Simulation summary

[r2SCAN] Ag10CaBa [P6/mmm, No. 191]: ρ(300 K) = 13.7 uOhm cm
[r2SCAN] TlAu2Na [Pmma, No. 51]: ρ(300 K) = 25.0 uOhm cm
[r2SCAN] Cu4Te5Se [Pmmn]: ρ(300 K) = 79.7 uOhm cm
[r2SCAN] Ti5CN4 [I4/m, No. 87]: ρ(300 K) = 17.3 uOhm cm
[r2SCAN] Au5Ca [F-43m, No. 216]: ρ(300 K) = 31.1 uOhm cm
[r2SCAN] RhCuTe2 [P-3m1, No. 164]: ρ(300 K) = 35.6 uOhm cm
[r2SCAN] AgPdMgDy [F-43m, No. 216]: ρ(300 K) = 20.9 uOhm cm
[PBEsol] ZrSiSe (zirconium silicon selenide) [P4/nmm, No. 129]: ρ(300 K) = 21.1 uOhm cm
[r2SCAN] Zn3Ag [P-6m2, No. 187]: ρ(300 K) = 6.4 uOhm cm
[r2SCAN] AlGaZn [P3m1, No. 156]: ρ(300 K) = 6.3 uOhm cm
[r2SCAN] CaAu2Si2 [I4/mmm]: ρ(300 K) = 13.5 uOhm cm
[r2SCAN] Ti2Be2C3 [R-3m]: ρ(300 K) = 12.8 uOhm cm